Simulation summary

| Compound | Symmetry | System | Method | Remark | Result |
|---|---|---|---|---|---|
| α-Al2O3 (0001) (hydroxylated, bridging OH: 15.3 nm⁻²) | - | surface O atom (bonded to Al, and to B of the adsorbate; 0.3 Å above the adsorbate-free surface's top heavy atom) beside the adsorbed product of the step O-H* + BCl3 → O-BCl2* + HCl, adsorbate coverage of 0.73 per nm² | r2SCAN+rVV10 | the product may have lower forms | O-Al bond distance 1.90 Å; bond length between surface O and adsorbate B 1.30 Å |
| bare (110) face of RuAl | - | F atom (bonded to C; one of 6 alike) of intact adsorbed hexafluoroacetylacetone (enol), adsorbate coverage of 1.00 per nm² | r2SCAN on r2SCAN+rVV10 geometries | - | Q_Bader of F (ground state) -0.67 e; Bader charge on F in the core-hole state, including the charge of the hole 0.04 e; increase in the adsorbate's Bader electron population with the core hole (an overestimate of the charge transfer) 0.49; spread of initial-state F 1s binding-energy shifts over like sites (maximum minus minimum) 0.35 eV |
| Ge | Fd-3m | Hf on Ge's site at the intrinsic stacking fault on (111), charge 0 | r2SCAN (VASP) | - | Bader charge on Hf at the site closest to the fault plane 1.5 e; minimum Hf–Ge separation for the site nearest the fault plane 2.602 Å; distance of the Hf atom from its nominal position when occupying the site nearest the fault plane 0.02 Å; QTAIM charge of Hf at a site remote from the fault 1.5 e; d_min(Hf–Ge) far from the fault 2.603 Å; off-site shift Δr(Hf) at a site remote from the fault 0.01 Å |
| aqueous conversion of [MnF3(H2O)3]⁻ (distorted octahedral, sextet) to [MnF3(H2O)]⁻ (tetrahedral, sextet) | - | H₂O(l) used to balance the equation | LC-ωPBE-D3(BJ)/SMD//B3LYP-D4 with no outer waters | not checked against measurements | ΔG⦵ at 25 °C -27.2 kJ mol⁻¹ |
| non-crystalline In2O3 | - | O atom (neighbours In at 2.02 Å (which has 4 O), In at 2.06 Å (6 O), In at 2.10 Å (5 O); 2.45 Å from the defect) at an O vacancy holding one H (charge +1; as H on metal; the missing O was bonded to 4 In; nearest metals In at 2.0 Å, In at 2.5 Å, In at 2.6 Å, In at 3.0 Å and In at 3.7 Å) | LAK on r2SCAN geometries | such values missed their lab check; a learned potential made the glass | ¹⁷O NMR quadrupolar coupling parameter C_Q 4.53 MHz; electric field gradient asymmetry parameter 0.36 |
| clean Cu(111) | - | HfI4 adsorbed on a full inhibitor layer of acetylacetone (enol) (bound by Hacac → C5H7O2* + ½ H2; 2.7 per nm²), less one molecule per cell,, supercell area of 1.48 nm² | rev-vdW-DF2//r2SCAN+rVV10 | not checked against measurements; the inhibitors move aside, over an unknown barrier | energy of molecular adsorption, with negative values meaning bound -3.08 eV |
| aluminum | Fm-3m | tensile loading in the [110] direction, uniaxial stress state | DFT-r2SCAN | - | ε_trans (⊥ load, ⊥ [001]) at ε_axial = +15% -2.3 %; ε_trans (⊥ load, ⊥ [001]) at ε_axial = +17.5% -2.6 % |
| gaseous TiF(NH3)⁺ | - | cation of: amminefluorotitanium | ωB97M-V//ωB97X-D3(BJ) | - | spin multiplicity of the lowest electronic state 3 |